First-principles data

gaseous c-C4H8, name: cyclobutane; binary-encounter-Bethe (BEB) theory on Hartree-Fock orbitals with an ωB97M-V threshold (remark: not checked against measurements); kiz (Maxwellian, Te = 2 eV): 1.8e-16 m³/s; kiz (Maxwellian, Te = 3 eV): 1.7e-15 m³/s; kiz (Maxwellian, Te = 5 eV): 1.2e-14 m³/s; kiz (Maxwellian, Te = 10 eV): 6.9e-14 m³/s
gaseous BH2Br, name: bromoborane; binary-encounter-Bethe (BEB) theory on Hartree-Fock orbitals with an ωB97M-V threshold (remark: not checked against measurements); kiz (Maxwellian, Te = 2 eV): 1.5e-16 m³/s; kiz (Maxwellian, Te = 3 eV): 1.4e-15 m³/s; kiz (Maxwellian, Te = 5 eV): 9.5e-15 m³/s; kiz (Maxwellian, Te = 10 eV): 4.9e-14 m³/s
gaseous SnMe2Et, name: ethyldimethyltin; binary-encounter-Bethe (BEB) theory on Hartree-Fock orbitals with an ωB97M-V threshold (remark: not checked against measurements); kiz (Maxwellian, Te = 2 eV): 8.9e-16 m³/s; kiz (Maxwellian, Te = 3 eV): 5.1e-15 m³/s; kiz (Maxwellian, Te = 5 eV): 2.7e-14 m³/s; kiz (Maxwellian, Te = 10 eV): 1.2e-13 m³/s
gaseous MoF5(NHtBu), name: (tert-butylamido)pentafluoromolybdenum; binary-encounter-Bethe (BEB) theory on Hartree-Fock orbitals with an ωB97M-V threshold (remark: not checked against measurements; Hartree-Fock's electronic state may differ from DFT's); kiz (Maxwellian, Te = 2 eV): 1.1e-16 m³/s; kiz (Maxwellian, Te = 3 eV): 1.3e-15 m³/s; kiz (Maxwellian, Te = 5 eV): 1.2e-14 m³/s; kiz (Maxwellian, Te = 10 eV): 8.8e-14 m³/s
gaseous MoO(OEt), name: ethoxooxomolybdenum; binary-encounter-Bethe (BEB) theory on Hartree-Fock orbitals with an ωB97M-V threshold (remark: not checked against measurements; Hartree-Fock's electronic state may differ from DFT's); kiz (Maxwellian, Te = 2 eV): 4.1e-16 m³/s; kiz (Maxwellian, Te = 3 eV): 2.6e-15 m³/s; kiz (Maxwellian, Te = 5 eV): 1.6e-14 m³/s; kiz (Maxwellian, Te = 10 eV): 8e-14 m³/s
gaseous TaCl4I, name: tetrachloroiodotantalum; binary-encounter-Bethe (BEB) theory on Hartree-Fock orbitals with an ωB97M-V threshold (remark: not checked against measurements; Hartree-Fock's electronic state may differ from DFT's); kiz (Maxwellian, Te = 2 eV): 4.2e-16 m³/s; kiz (Maxwellian, Te = 3 eV): 3.8e-15 m³/s; kiz (Maxwellian, Te = 5 eV): 2.7e-14 m³/s; kiz (Maxwellian, Te = 10 eV): 1.4e-13 m³/s
gaseous ZrCl3(OAc), name: (acetato)trichlorozirconium; binary-encounter-Bethe (BEB) theory on Hartree-Fock orbitals with an ωB97M-V threshold (remark: not checked against measurements; Hartree-Fock's electronic state may differ from DFT's); kiz (Maxwellian, Te = 2 eV): 2e-16 m³/s; kiz (Maxwellian, Te = 3 eV): 2.2e-15 m³/s; kiz (Maxwellian, Te = 5 eV): 1.8e-14 m³/s; kiz (Maxwellian, Te = 10 eV): 1.1e-13 m³/s
gaseous TeMe(CF3), name: methyl(trifluoromethyl)tellurium; binary-encounter-Bethe (BEB) theory on Hartree-Fock orbitals with an ωB97M-V threshold (remark: not checked against measurements); kiz (Maxwellian, Te = 2 eV): 4.6e-16 m³/s; kiz (Maxwellian, Te = 3 eV): 2.9e-15 m³/s; kiz (Maxwellian, Te = 5 eV): 1.6e-14 m³/s; kiz (Maxwellian, Te = 10 eV): 7.6e-14 m³/s
gaseous Rh(CO)(PH3), name: carbonyl(phosphine)rhodium; binary-encounter-Bethe (BEB) theory on Hartree-Fock orbitals with an ωB97M-V threshold (remark: not checked against measurements; Hartree-Fock's electronic state may differ from DFT's); kiz (Maxwellian, Te = 2 eV): 6.9e-16 m³/s; kiz (Maxwellian, Te = 3 eV): 4.1e-15 m³/s; kiz (Maxwellian, Te = 5 eV): 2.2e-14 m³/s; kiz (Maxwellian, Te = 10 eV): 9.8e-14 m³/s
gaseous Te(tBu)F, name: (tert-butyl)fluorotellurium; binary-encounter-Bethe (BEB) theory on Hartree-Fock orbitals with an ωB97M-V threshold (remark: not checked against measurements); kiz (Maxwellian, Te = 2 eV): 7e-16 m³/s; kiz (Maxwellian, Te = 3 eV): 4.3e-15 m³/s; kiz (Maxwellian, Te = 5 eV): 2.3e-14 m³/s; kiz (Maxwellian, Te = 10 eV): 1.1e-13 m³/s
gaseous AsH3, name: arsine; binary-encounter-Bethe (BEB) theory on Hartree-Fock orbitals with an ωB97M-V threshold (remark: not checked against measurements); kiz (Maxwellian, Te = 2 eV): 1.7e-16 m³/s; kiz (Maxwellian, Te = 3 eV): 1.4e-15 m³/s; kiz (Maxwellian, Te = 5 eV): 8.8e-15 m³/s; kiz (Maxwellian, Te = 10 eV): 4.3e-14 m³/s
gaseous PCl2(OtBu), name: (tert-butoxy)dichlorophosphine; binary-encounter-Bethe (BEB) theory on Hartree-Fock orbitals with an ωB97M-V threshold (remark: not checked against measurements); kiz (Maxwellian, Te = 2 eV): 3.1e-16 m³/s; kiz (Maxwellian, Te = 3 eV): 2.9e-15 m³/s; kiz (Maxwellian, Te = 5 eV): 2.2e-14 m³/s; kiz (Maxwellian, Te = 10 eV): 1.3e-13 m³/s
gaseous LaF2, name: lanthanum difluoride; binary-encounter-Bethe (BEB) theory on Hartree-Fock orbitals with an ωB97M-V threshold (remark: not checked against measurements; Hartree-Fock's electronic state may differ from DFT's); kiz (Maxwellian, Te = 2 eV): 2.4e-15 m³/s; kiz (Maxwellian, Te = 3 eV): 8.2e-15 m³/s; kiz (Maxwellian, Te = 5 eV): 2.5e-14 m³/s; kiz (Maxwellian, Te = 10 eV): 7.2e-14 m³/s
gaseous CHClBrI, name: bromochloroiodomethane; binary-encounter-Bethe (BEB) theory on Hartree-Fock orbitals with an ωB97M-V threshold (remark: not checked against measurements); kiz (Maxwellian, Te = 2 eV): 4.7e-16 m³/s; kiz (Maxwellian, Te = 3 eV): 3.8e-15 m³/s; kiz (Maxwellian, Te = 5 eV): 2.3e-14 m³/s; kiz (Maxwellian, Te = 10 eV): 1.1e-13 m³/s
gaseous Mg(SH)2, name: bis(sulfanyl)magnesium; binary-encounter-Bethe (BEB) theory on Hartree-Fock orbitals with an ωB97M-V threshold (remark: not checked against measurements); kiz (Maxwellian, Te = 2 eV): 5.6e-16 m³/s; kiz (Maxwellian, Te = 3 eV): 4.1e-15 m³/s; kiz (Maxwellian, Te = 5 eV): 2.3e-14 m³/s; kiz (Maxwellian, Te = 10 eV): 9.9e-14 m³/s
gaseous Zr(SiH3)(OMe)3, name: trimethoxo(silyl)zirconium; binary-encounter-Bethe (BEB) theory on Hartree-Fock orbitals with an ωB97M-V threshold (remark: not checked against measurements; Hartree-Fock's electronic state may differ from DFT's); kiz (Maxwellian, Te = 2 eV): 6.5e-16 m³/s; kiz (Maxwellian, Te = 3 eV): 4.6e-15 m³/s; kiz (Maxwellian, Te = 5 eV): 2.8e-14 m³/s; kiz (Maxwellian, Te = 10 eV): 1.4e-13 m³/s
gaseous Mo(allyl)3, name: tris(allyl)molybdenum; binary-encounter-Bethe (BEB) theory on Hartree-Fock orbitals with an ωB97M-V threshold (remark: not checked against measurements; Hartree-Fock's electronic state may differ from DFT's); kiz (Maxwellian, Te = 2 eV): 1.5e-15 m³/s; kiz (Maxwellian, Te = 3 eV): 8.7e-15 m³/s; kiz (Maxwellian, Te = 5 eV): 4.6e-14 m³/s; kiz (Maxwellian, Te = 10 eV): 2.1e-13 m³/s
gaseous SbHMe2, name: hydridodimethylantimony; binary-encounter-Bethe (BEB) theory on Hartree-Fock orbitals with an ωB97M-V threshold (remark: not checked against measurements); kiz (Maxwellian, Te = 2 eV): 5.2e-16 m³/s; kiz (Maxwellian, Te = 3 eV): 3.5e-15 m³/s; kiz (Maxwellian, Te = 5 eV): 1.9e-14 m³/s; kiz (Maxwellian, Te = 10 eV): 8.9e-14 m³/s
gaseous HfF4(AsH3), name: (arsine)tetrafluorohafnium; binary-encounter-Bethe (BEB) theory on Hartree-Fock orbitals with an ωB97M-V threshold (remark: not checked against measurements; Hartree-Fock's electronic state may differ from DFT's); kiz (Maxwellian, Te = 2 eV): 7.5e-17 m³/s; kiz (Maxwellian, Te = 3 eV): 8.7e-16 m³/s; kiz (Maxwellian, Te = 5 eV): 7.9e-15 m³/s; kiz (Maxwellian, Te = 10 eV): 5.5e-14 m³/s
gaseous Cu(acac)(PH3), name: (acetylacetonato)(phosphine)copper; binary-encounter-Bethe (BEB) theory on Hartree-Fock orbitals with an ωB97M-V threshold (remark: not checked against measurements; its ionization threshold is unsure; Hartree-Fock's electronic state may differ from DFT's); kiz (Maxwellian, Te = 2 eV): 6.5e-16 m³/s; kiz (Maxwellian, Te = 3 eV): 4.1e-15 m³/s; kiz (Maxwellian, Te = 5 eV): 2.4e-14 m³/s; kiz (Maxwellian, Te = 10 eV): 1.3e-13 m³/s
gaseous Zn(NiPr2), name: (diisopropylamido)zinc; binary-encounter-Bethe (BEB) theory on Hartree-Fock orbitals with an ωB97M-V threshold (remark: not checked against measurements); kiz (Maxwellian, Te = 2 eV): 9.1e-16 m³/s; kiz (Maxwellian, Te = 3 eV): 5.4e-15 m³/s; kiz (Maxwellian, Te = 5 eV): 3e-14 m³/s; kiz (Maxwellian, Te = 10 eV): 1.5e-13 m³/s
gaseous Re(OH)2, name: dihydroxorhenium; binary-encounter-Bethe (BEB) theory on Hartree-Fock orbitals with an ωB97M-V threshold (remark: not checked against measurements; its ionization threshold is unsure; Hartree-Fock's electronic state may differ from DFT's; a ground state's spin is unsure); kiz (Maxwellian, Te = 2 eV): 3.1e-16 m³/s; kiz (Maxwellian, Te = 3 eV): 2.1e-15 m³/s; kiz (Maxwellian, Te = 5 eV): 1.2e-14 m³/s; kiz (Maxwellian, Te = 10 eV): 6e-14 m³/s
gaseous [TaCl5]2, name: tantalum pentachloride dimer; binary-encounter-Bethe (BEB) theory on Hartree-Fock orbitals with an ωB97M-V threshold (remark: not checked against measurements; Hartree-Fock's electronic state may differ from DFT's); kiz (Maxwellian, Te = 2 eV): 4.4e-16 m³/s; kiz (Maxwellian, Te = 3 eV): 4.8e-15 m³/s; kiz (Maxwellian, Te = 5 eV): 3.9e-14 m³/s; kiz (Maxwellian, Te = 10 eV): 2.3e-13 m³/s
gaseous EtCOOH, name: propionic acid; binary-encounter-Bethe (BEB) theory on Hartree-Fock orbitals with an ωB97M-V threshold (remark: not checked against measurements); kiz (Maxwellian, Te = 2 eV): 8.9e-17 m³/s; kiz (Maxwellian, Te = 3 eV): 9.6e-16 m³/s; kiz (Maxwellian, Te = 5 eV): 8.1e-15 m³/s; kiz (Maxwellian, Te = 10 eV): 5.2e-14 m³/s
gaseous HfCpCl, name: chloro(cyclopentadienyl)hafnium; binary-encounter-Bethe (BEB) theory on Hartree-Fock orbitals with an ωB97M-V threshold (remark: not checked against measurements; Hartree-Fock's electronic state may differ from DFT's; a ground state's spin is unsure; spin-contaminated); kiz (Maxwellian, Te = 2 eV): 1.7e-15 m³/s; kiz (Maxwellian, Te = 3 eV): 8.4e-15 m³/s; kiz (Maxwellian, Te = 5 eV): 3.8e-14 m³/s; kiz (Maxwellian, Te = 10 eV): 1.6e-13 m³/s
gaseous MoH2Cl4, name: tetrachlorodihydridomolybdenum; binary-encounter-Bethe (BEB) theory on Hartree-Fock orbitals with an ωB97M-V threshold (remark: not checked against measurements; Hartree-Fock's electronic state may differ from DFT's); kiz (Maxwellian, Te = 2 eV): 2.4e-16 m³/s; kiz (Maxwellian, Te = 3 eV): 2.5e-15 m³/s; kiz (Maxwellian, Te = 5 eV): 1.9e-14 m³/s; kiz (Maxwellian, Te = 10 eV): 1.1e-13 m³/s
gaseous PH(tBu), name: (tert-butyl)hydridophosphorus; binary-encounter-Bethe (BEB) theory on Hartree-Fock orbitals with an ωB97M-V threshold (remark: not checked against measurements); kiz (Maxwellian, Te = 2 eV): 4.5e-16 m³/s; kiz (Maxwellian, Te = 3 eV): 3.2e-15 m³/s; kiz (Maxwellian, Te = 5 eV): 2e-14 m³/s; kiz (Maxwellian, Te = 10 eV): 1e-13 m³/s
gaseous BMe(OH), name: hydroxo(methyl)boron; binary-encounter-Bethe (BEB) theory on Hartree-Fock orbitals with an ωB97M-V threshold (remark: not checked against measurements); kiz (Maxwellian, Te = 2 eV): 3.3e-16 m³/s; kiz (Maxwellian, Te = 3 eV): 1.8e-15 m³/s; kiz (Maxwellian, Te = 5 eV): 9.4e-15 m³/s; kiz (Maxwellian, Te = 10 eV): 4.5e-14 m³/s
gaseous GaClI2, name: chlorodiiodogallium; binary-encounter-Bethe (BEB) theory on Hartree-Fock orbitals with an ωB97M-V threshold (remark: not checked against measurements); kiz (Maxwellian, Te = 2 eV): 5.5e-16 m³/s; kiz (Maxwellian, Te = 3 eV): 4.4e-15 m³/s; kiz (Maxwellian, Te = 5 eV): 2.7e-14 m³/s; kiz (Maxwellian, Te = 10 eV): 1.3e-13 m³/s
gaseous CrOF3, name: trifluorooxochromium; binary-encounter-Bethe (BEB) theory on Hartree-Fock orbitals with an ωB97M-V threshold (remark: not checked against measurements; its ionization threshold is unsure; Hartree-Fock's electronic state may differ from DFT's); kiz (Maxwellian, Te = 2 eV): 1e-17 m³/s; kiz (Maxwellian, Te = 3 eV): 1.8e-16 m³/s; kiz (Maxwellian, Te = 5 eV): 2.3e-15 m³/s; kiz (Maxwellian, Te = 10 eV): 2.2e-14 m³/s
gaseous Hf(NH2)(NMe2)3, name: amidotris(dimethylamido)hafnium; binary-encounter-Bethe (BEB) theory on Hartree-Fock orbitals with an ωB97M-V threshold (remark: not checked against measurements; Hartree-Fock's electronic state may differ from DFT's); kiz (Maxwellian, Te = 2 eV): 1.1e-15 m³/s; kiz (Maxwellian, Te = 3 eV): 7.1e-15 m³/s; kiz (Maxwellian, Te = 5 eV): 4.1e-14 m³/s; kiz (Maxwellian, Te = 10 eV): 2.1e-13 m³/s
gaseous SnF, name: tin monofluoride; binary-encounter-Bethe (BEB) theory on Hartree-Fock orbitals with an ωB97M-V threshold (remark: not checked against measurements); kiz (Maxwellian, Te = 2 eV): 6.6e-16 m³/s; kiz (Maxwellian, Te = 3 eV): 3.1e-15 m³/s; kiz (Maxwellian, Te = 5 eV): 1.3e-14 m³/s; kiz (Maxwellian, Te = 10 eV): 4.7e-14 m³/s